First-principles data

NaAlS2 [Pna21, no. 33]; DD-RSH-CAM; calculated E_gap 5.90 eV